Simulation summary

AuFeGa2Rh4 in P4/mmm, no. 123, neutral Va_Au defect, 32-atom supercell, referenced to the pure elements | MACE-MPA-0 (machine-learned potential) | formation energy E_f: 0.77 eV